Q: What does r2SCAN give for monoclinic Nb₅TiC₅ in Cm?
A: The net moment is 0.00 μB per atom.